Simulation summary

Crystal, Symmetry, System, Functional, Remark, Result
MgHfZn11, P-1, "Al substituting for Zn (next to 10 Zn), 1 in 22", HSE06, -, electronic density of states near the Fermi level (within about 0.4 eV) 0.200 states/eV per atom
tantalum ditelluride, -, "bismuth substitutional on tantalum in a sheet, 1 in every 12 substituted", r2SCAN+D3(BJ)-ATM, -, E_vac − E_F 5.08 eV
Ti₃CN₂, No. 129, -, HSE06, -, calculated bandgap 0.00 eV
Li₂NiO₂, -, "(0001) surface slab, ca. 10 Å thick, outermost lithium exchanged for silver", HSE06, -, E_vac − E_F 4.29 eV
CaTi2O4, Cmcm, "Li substituting for Ti, 1 in 12", rev-vdW-DF2, -, electronic density of states near the Fermi level (within about 0.4 eV) 0.362 states/eV per atom
Pt₅PdGe₂Si, No. 38, "(010) face, 22.8 Å thin film", PBEsol, -, E_vac − E_F 5.05 eV
Mg₅Y, No. 123, "(101) face, 16.7 Å thin film", r2SCAN+D3(BJ), -, E_vac − E_F 3.62 eV
HfW₃Mo₄N₈, No. 6, "selenium substitutional on nitrogen (site 2 of 8), 1 in every 16 substituted", HSE06, doubtful: it includes the strain energy of another functional's geometry, substitutional energy 3.60 eV